According to MS1, Mg substituting for Nb in C15 NbCr2 (space group Fd-3m) (1 in 8) has a substitution energy E_sub of 0.74 eV. At the N12 level, Mg-site In in Mg₂LaPt (space group Cmcm, No. 63) (1 in 12) shows a substitution energy E_sub of -0.57 eV. At the r2SCAN+D3(BJ) level, Bi-site Si in kawazulite (Bi₂Te₂Se) (1 in 14) shows a substitution energy E_sub of 1.54 eV. At the MS1 level, In-site Pb in InSnBr₃ (space group R3c, No. 161) (1 in 6) (remark: doubtful: it includes the strain energy of another functional's geometry) shows a substitution energy E_sub of 1.13 eV. According to GGA-PBEsol, Sr-site Na in SrPd₂Ga₅ (space group Immm, No. 71) (1 in 4) has a substitution energy E_sub of 1.79 eV. According to PET-OMAD-S (machine-learned potential), Se-site P (next to 2 Ca and 4 La) in CaLa₃Se₄ (space group Cmmm, No. 65) (1 in 16) has a substitution energy E_sub of 0.47 eV. According to PET-OMat-S (machine-learned potential), Pd-site Ni in BaPdCuGa₂ (space group Cmme, No. 67) (1 in 6) has a substitution energy E_sub of 0.94 eV. At the GGA-PBEsol level, Ga-site Al in Y₂Ir₃Ga (space group R3̄m, No. 166) (1 in 4) shows a substitution energy E_sub of -0.44 eV. According to HSE, As-site Bi (8-fold site) in WAs₂ (space group C2/m, No. 12) (1 in 24) (remark: doubtful: it includes the strain energy of another functional's geometry) has a substitution energy E_sub of 1.80 eV. According to HSE, Pd-site Ni (site 3 of 3) in HfPd₃Te₇Se (space group P3m1, No. 156) (1 in 9) (remark: doubtful: it includes the strain energy of another functional's geometry) has a substitution energy E_sub of 0.31 eV. At the r²SCAN level, B-site Ga in CaPdNi₃B (space group P6/mmm, No. 191) (1 in 6) shows a substitution energy E_sub of 1.53 eV. According to r²SCAN, Ag-site Pt in TiMo₅IrAg (space group Pmm2, No. 25) (1 in 4) has a substitution energy E_sub of -2.30 eV. According to HSE, Cd-site Bi (site 1 of 3) in Cd₃Hg₅Se₈ (space group Pm, No. 6) (1 in 6) has a substitution energy E_sub of 2.06 eV. At the r2SCAN+SOC level, Pb substituting for Cu in Cu2GaAlTe4 (space group I-42m) (1 in 8) (remark: doubtful) shows a substitution energy E_sub of 1.50 eV. At the r2SCAN+SOC level, Nb-site Sb in A15 Nb₃Sn (1 in 24) (remark: doubtful: it includes the strain energy of another functional's geometry) shows a substitution energy E_sub of 0.45 eV. According to r²SCAN, Sc substituting for Y (12-fold site) in Y4CuIn (space group P21/m) (1 in 16) has a substitution energy E_sub of 0.16 eV. At the TM level, B-site N in Ta₂Co₆B (space group Fm3̄m, No. 225) (1 in 4) (remark: doubtful: it includes the strain energy of another functional's geometry) shows a substitution energy E_sub of 0.96 eV. At the vdW-DF-cx level, Mo-site Bi (3-fold site) in HfMoCN (space group P31m, No. 157) (1 in 9) (remark: doubtful: it includes the strain energy of another functional's geometry) shows a substitution energy E_sub of 2.31 eV. At the HSE level, Cu-site Bi in chalcopyrite CuBS₂ (1 in 8) (remark: doubtful: it includes the strain energy of another functional's geometry) shows a substitution energy E_sub of 6.23 eV. According to r²SCAN, Al-site Tl in LaGa₆Al (space group P4/mmm, No. 123) (1 in 4) has a substitution energy E_sub of 1.15 eV. At the optPBE-vdW level, Nb substituting for Ti in L12 TiAl3 (space group Pm-3m) (1 in 8) shows a substitution energy E_sub of 0.45 eV. According to r²SCAN, Ge substituting for Al in LaYGaAl (space group F-43m) (1 in 16) has a substitution energy E_sub of -0.76 eV. At the HSE level, In-site Hf in MgInAlTe₄ (space group I4̄, No. 82) (1 in 5) (remark: doubtful: it includes the strain energy of another functional's geometry) shows a substitution energy E_sub of 0.44 eV. At the r²SCAN level, Zr-site Hf in Zr₂Co (space group I4/mcm, No. 140) (1 in 16) shows a substitution energy E_sub of -0.05 eV.